[DFT (LDA)] 4H-Ag (P6₃/mmc): density of states N(E) averaged over approximately E_F ± 0.2 eV = 0.268 states/eV per atom, mean Fermi speed = 13.64 10⁵ m/s
[RPBE] Ti₂N (I4₁/amd), (001) facet, thickness t = 4.4 Å: density of states N(E) averaged over approximately E_F ± 0.2 eV = 0.554 states/eV per atom
[DFT-PBE] TaCrC2 (P-6m2), (11-20) surface, 7.2 Å film (remark: doubtful): density of states N(E) averaged over approximately E_F ± 0.2 eV = 0.977 states/eV per atom
[DFT-PBE] LiCuSn₂ (P3̄m1): density of states N(E) averaged over approximately E_F ± 0.2 eV = 0.346 states/eV per atom, mean Fermi speed = 9.201 10⁵ m/s